## SrAl4O7 (C2/c)
r2SCAN results
remark: without LO-TO splitting
maximum zone-center phonon frequency (no LO-TO splitting): 962 1/cm

## titanium dioxide-II
HSE06 results
remark: without LO-TO splitting
maximum zone-center phonon frequency (no LO-TO splitting): 841 1/cm
expt.: TiO2 (rutile, P42/mnm): highest zone-centre phonon = 826 cm⁻¹ (B2g, highest Raman-active mode)

## YAH (yttrium orthoaluminate)
r2SCAN results
remark: without LO-TO splitting
maximum zone-center phonon frequency (no LO-TO splitting): 873 1/cm

## La4MgAl2SiO12 (No. 148)
r2SCAN results
remark: without LO-TO splitting
maximum zone-center phonon frequency (no LO-TO splitting): 772 1/cm